First-principles data

We ran DFT-HSE06 on an orthorhombic Mg2GeO4(010) slab in Pbam (18.0 Å thin film) and found that its calculated band gap Eg is 5.2 eV. Experimentally, Mg2GeO4 (spinel, Fd-3m) has an optical gap of 5.1 eV (film, spectroscopic ellipsometry).
When hexagonal RuIr intermetallic in P-6m2 is calculated with DFT-r2SCAN, the a is 2.718 Å, the c lattice constant is 17.33 Å, the volumetric mass density is 17.56 g/cm³, the mean nearest-neighbor separation is 2.645 Å and the smallest interatomic separation is 2.604 Å.
We ran r2SCAN+rVV10 on As substituting for S (next to 3 W) in TaWS2Se2 in R3m (25% As) and found that its DOS within ~0.4 eV of EF is 0.524 states/eV per atom.
When a Br_Te center (site 2 of 3) in trigonal HfPd2Te6 (hafnium palladium telluride) in P-3m1 (1 out of 24) is calculated with r2SCAN+D3(BJ), the a is 4.008 Å, the c lattice constant is 17.44 Å, the mean dopant–neighbour distance over the 3 closest atoms is 2.782 Å and the relative change in volume per atom is -0.058 %.